Calculated properties

crystal	case	functional	remark	result
H/Si(100)-(2×1) with H-Si-Si-H dimers	etch step Br2(g) → Br (held as an anion, near the surface but with no covalent bond to it) + Br (on a further Si and its neighbour Si), with the surface's Si-Si parted (the first reaction of Br2 near the Si-Si dimer bond of (*Si)2(*SiH)SiBr), 1.18 nm² slab model	HSE06-D3(BJ)//r²SCAN+rVV10	not checked against measurements	energy of adsorption before reaction (negative = favourable) -0.44 eV; energy of the product state with respect to the non-interacting reactants -0.09 eV
α-quartz SiO₂(10-10) with 7.6 vicinal silanols per nm²	etch step (*O)3Si(OH) + H2O(g) → (*O)2Si(OH)2 + *OH (H2O breaking the Si-O back bond, with a neighbouring group of the surface as the proton's relay), 1.31 nm² slab model	HSE06-D3(BJ)//r²SCAN+rVV10 with a ωB97M-V cluster correction	not checked against measurements	energy of adsorption before reaction (negative = favourable) -0.63 eV; energy of the product state with respect to the non-interacting reactants 1.42 eV
bare W(110) surface	reaction NH3 → NH2* + H* (dissociative adsorption), lateral cell area of 1.13 nm²	r²SCAN+rVV10	not checked against measurements	ΔE_ads before reaction (negative if bound) -1.34 eV; overall reaction energy, from the separated reactants to the product -2.30 eV
Ge(111), with one F on each top Ge atom	etch step (*Ge)3GeF + H2O(g) → (*Ge)2GeF(OH) + *GeH (H2O breaking the Ge-Ge back bond), 1.25 nm² cell	rev-vdW-DF2//r²SCAN+rVV10	not checked against measurements	adsorption energy of the reactant in the initial state, negative when bound -0.46 eV; reaction energy ΔEr from the isolated reactants to the product 0.58 eV
Si0.5Ge0.5(100)-(2×1), with one H on each dimer atom	etch step (*Ge)(*Si)(*SiH)GeH + H2O(g) → (*Ge)(*Si)GeH(OH) + *SiH2 (H2O breaking the Ge-Si dimer bond), at the Ge that starts bonded to H at 1.54, Si at 2.40, Si at 2.46 and Ge at 2.44 Å, whose 2.46 Å bond breaks, 1.22 nm² cell	r²SCAN+rVV10	not checked against measurements; one random arrangement of the alloy	energy of adsorption before reaction (negative = favourable) -0.26 eV; energy of the product state with respect to the non-interacting reactants -0.08 eV
hydroxylated β-Ga₂O₃(010) surface (5.8 terminal OH nm⁻², 5.8 bridging OH nm⁻²)	reaction O-H* + InCl3 → O-InCl2* + HCl (first ligand exchange), lateral cell area of 1.37 nm²	rev-vdW-DF2//r²SCAN+rVV10	not checked against measurements; a more strongly bound state lies off this path	ΔE_ads before reaction (negative if bound) -1.84 eV
zb-ZnS(110), bare	etch step CH3Cl(g) → CH3 (on 1 S) + Cl (on 1 Zn) (CH3Cl breaking its C-Cl bond), A = 1.22 nm² per surface cell	rev-vdW-DF2//r²SCAN+rVV10	not checked against measurements	adsorption energy of the reactant in the initial state, negative when bound -0.49 eV; reaction energy ΔEr from the isolated reactants to the product -0.51 eV
bixbyite In₂O₃(111) with a bridging hydroxyl coverage of 3.4 OH/nm²	reaction (O)2InMe* + H2O → (O)2In(OH)* + CH4 (co-reactant's ligand exchange; following O-H* + InMe3 → O-InMe2* + CH4 and then O-H* + O-InMe2* → (O)2InMe* + CH4; the grafted In is bonded to three O of the surface), lateral cell area of 1.78 nm²	HSE06-D3(BJ)//r²SCAN+rVV10	not checked against measurements	ΔE_ads before reaction (negative if bound) -0.93 eV; E_rxn (separated products vs. separated reactants) -0.15 eV; reaction energy excluding product desorption (separated reactants to adsorbed products) -0.35 eV; E_des of the gaseous product 0.20 eV
H-covered 4H-SiC(000-1)	reaction CH4(g) + H* → CH3* + H2(g) (exchange with a surface group; the two bonds swap partners) at a surface C atom, 0.98 nm² cell	RPBE//r²SCAN+rVV10	not checked against measurements	pre-reaction adsorption energy (negative = energetically favorable) 0.05 eV; energy of reaction ΔEr (reactants and products both separated) 1.11 eV; energy change on going from infinitely separated reactants to surface-bound products, before any desorb 1.13 eV; desorption energy E_des of the gaseous product -0.01 eV
clean GaAs(110), strained by −1.5% in its plane	reaction PH3(g) → PH2* + H* (dissociative adsorption; PH2 goes to the Ga atom and H to the As atom) at two bonded surface atoms (bare Ga and bare As), 1.31 nm² cell	r²SCAN+rVV10	not checked against measurements	ΔE_ads before reaction (negative if bound) -0.81 eV; overall reaction energy, from the separated reactants to the product -0.51 eV
ZnF₂(110) with one added ZnF₂ unit	ligand transfer F* + HCl → Cl* + HF, which hands Cl to the added Zn atom (originally bonded to 5 F), A = 1.65 nm² per surface cell	r²SCAN+rVV10	not checked against measurements	adsorption energy of the reactant in the initial state, negative when bound -0.69 eV; E(adsorbed products) − E(separated reactants) -0.92 eV; ΔEr between separated reactants and separated products, surface in its lowest-lying structure found -0.41 eV
otherwise adsorbate-free InN(10-10) surface	reaction H2O(g) + CH3* → OH* + CH4(g) (exchange with a surface group; the molecule's H atom bonds to the surface group's C atom, and the rest of the molecule stays on the surface) at a surface In atom, H* on an N next to the site, 1.61 nm² cell	HSE06-D3(BJ)//r²SCAN+rVV10	not checked against measurements	ΔE_ads before reaction (negative if bound) -0.85 eV; E_rxn (separated products vs. separated reactants) -0.52 eV; reaction energy excluding product desorption (separated reactants to adsorbed products) -0.81 eV; E_des of the gaseous product 0.29 eV
β-Si₃N₄(0001) with F and NH coverages of 6.0 and 6.0 nm⁻², respectively	etch step (*N)2SiF2 + Cl(g) → (*N)SiClF2 + *N• (Cl• breaking the Si-N back bond, from the Si side; once the site has reacted with 1 HF; the site also has a dative bond to *NH2), A = 1.50 nm² per surface cell	HSE06-D3(BJ)//r²SCAN+rVV10 with a CCSD(T) cluster correction	not checked against measurements; the gas has taken charge in one state, which semilocal DFT tends to put too low; without the halogen atom's spin-orbit coupling	adsorption energy of the reactant in the initial state, negative when bound 0.05 eV
fluorinated wurtzite ZnO(10-10), with 11.9 F per nm²	ligand transfer F* + HfCl4 → Cl* + HfFCl3, which hands Cl to a top Zn atom (originally bonded to 4 F and 1 O), 1.34 nm² cell	rev-vdW-DF2//r²SCAN+rVV10	not checked against measurements; the surface is metastable, as it has a lower form	adsorption energy of the reactant in the initial state, negative when bound -1.61 eV; reaction energy at infinite separation of both reactants and products -0.73 eV; E(adsorbed products) − E(separated reactants) -1.63 eV; desorption energy (E_des) of the gas-phase product 0.89 eV
GaN(10-10) (clean surface)	etch step CCl4(g) → CCl3 (on 2 Ga) + Cl (on 1 Ga), where the CCl3 is held only through its Cl, with no bond from its C to the surface (CCl4 breaking its C-Cl bond), 0.99 nm² slab model	rev-vdW-DF2//r²SCAN+rVV10	not checked against measurements	energy of adsorption before reaction (negative = favourable) -0.72 eV
clean AlSb (110) facet	reaction H2O(g) → OH* + H* (dissociative adsorption; OH goes to the Al atom and H to the Sb atom) at two bonded surface atoms (bare Al and bare Sb), lateral cell area of 1.61 nm²	ωB97M-V//r²SCAN+rVV10	not checked against measurements	ΔE_ads before reaction (negative if bound) -1.23 eV; overall reaction energy, from the separated reactants to the product -0.94 eV